Simulation summary

formula  symmetry  system  theory  remark  result  experimental value
KSbF6  Fm-3m  -  r2SCAN  -  density 2.46 g/cm³; energy above competing phases 19 meV/atom; cohesive energy 3.84 eV/atom  KSbF6 (cubic, Ia-3): density = 3.457 g/cm³
Cs3LiBS4  P-1  -  PBE  -  formation energy -1.05 eV/atom  -
technetium(III) bromide  C2/c  -  r2SCAN+rVV10  -  net magnetic moment 0.50 μB/atom  -
tantalum(III) fluoride  P-1  -  r2SCAN+rVV10  -  volume 14.8 Å³/atom  -
B6Se  R-3m  -  HSE06  -  calculated least direct gap 2.16 eV  -
Sr2Ca3Y4O11  C2/m  -  PBE  -  density 4.60 g/cm³; energy above competing phases 21 meV/atom; cohesive energy 6.20 eV/atom  -
SrCaP2Se6  Pc  -  HSEsol  -  net magnetic moment 0.00 μB/atom  -
PtGa2Te4  P-3m1  -  HSE06  -  calculated least direct gap 1.13 eV  -
Cs2InAsI6  Fm-3m  -  HSE06  -  calculated band gap 0.00 eV  -
sodium lanthanum oxide  P3m1  -  r2SCAN  -  volume 17.7 Å³/atom  -
LiBiO2  P4mm  -  HSE06  -  calculated band gap 2.26 eV  -
molybdenum dioxydibromide  Fmm2  -  rev-vdW-DF2  -  volume 22.6 Å³/atom  -
MnCr2SbO8  Imm2  -  r2SCAN+U  -  formation energy -1.96 eV/atom  -
Ra2GaTaO6  Fm-3m  -  DD-r2SCANH with spin-orbit coupling  -  excess of the least direct gap over the band gap by DD-r2SCANH 0.00 eV  -
CsKCuSb  Cmcm  -  HSE06  -  calculated band gap 1.20 eV  -
MoSbTe2  P-3m1  compare: mixture  BEEF-vdW against the same mixture  -  energy in BEEF-vdW above the mixture of its competing phases 87 meV per atom  -
OsAl  Pm-3m  -  r2SCAN  -  shear modulus 133 GPa; Young's modulus 340 GPa  -
Li4VO2F3  P63/mmc  -  r2SCAN+rVV10  -  formation energy -2.97 eV/atom  -
Cr2O3F  P1  -  r2SCAN+U  -  volume 9.9 Å³/atom  -
Cs2KAu3Bi2  R-3m  -  r2SCAN+rVV10  -  calculated band gap 1.15 eV  -
Ca4FeO5  Cm  -  r2SCAN+U  -  formation energy -2.88 eV/atom  -
Th2O3I2  P-3m1  -  HSE06  -  calculated band gap 3.77 eV  -
bismuth chromite  C2/c  -  r2SCAN+U  -  density 8.62 g/cm³; energy above competing phases 20 meV/atom  density = 8.715 g/cm³ (perovskite, from unit-cell volume)
KBaBi  P4/nmm  -  r2SCAN  -  volume 51.8 Å³/atom  -
cobalt pentlandite (Co9S8)  -  -  r2SCAN  the magnetic order is undecided  net magnetic moment 0.00 μB/atom  -
RaCd2As2  P-3m1  -  HSE06  -  volume 28.8 Å³/atom  -
vanadium antimonate  Cmcm  -  r2SCAN+U  -  formation energy -1.88 eV/atom  -
Sr2Ru3Si3  P4/nmm  -  r2SCAN  -  density 5.55 g/cm³; cohesive energy 5.26 eV/atom; states at Fermi level 0.37 per eV per atom  -
LaAuSn  P-6m2  -  r2SCAN  -  density 9.54 g/cm³; energy above competing phases 44 meV/atom; cohesive energy 4.45 eV/atom; states at Fermi level 0.24 per eV per atom  -
(NH4)2(Br2)Br2  I4/mmm  -  DD-RSH-CAM with spin-orbit coupling  -  calculated band gap 3.56 eV  -
RbMnFeF6  F-43m  -  r2SCAN+U  -  density 3.83 g/cm³; energy above competing phases 1 meV/atom  -
zincblende magnesium monosulfide  -  -  HSE06  -  calculated band gap 4.57 eV  -